TASK predicts that AlBN2 [R3m] (on the lattice of GaBN2) has an electron band mass of 0.41 mₑ.
r²SCAN predicts that potassium oxopentachloromolybdate(V) [I4mm] (uniaxially strained by -3% along [100]) (remark: doubtful) has an electron band mass of 1.80 mₑ.
PBEsol+U gives Cu2HfMnS4 [Fmm2] an electron band mass of 0.58 mₑ.
HSEsol predicts that Lu3NbO7 [Pnma] (remark: doubtful) has an electron band mass of 2.30 mₑ.
GGA-PBEsol gives BGaN2 [P3m1] (-2% (0001) biaxial strain) an electron band mass of 0.40 mₑ.
LDA predicts that Ge2N2O [Cmc2_1] (uniaxially strained by +2% along [010]) has an electron band mass of 0.32 mₑ.
HSE06+D3 gives C10H8N2S2 [P2_1/c] (external pressure of 6 GPa) an electron band mass of 0.90 mₑ.
LDA gives AgNbO4Zn [I-4] an electron band mass of 0.64 mₑ.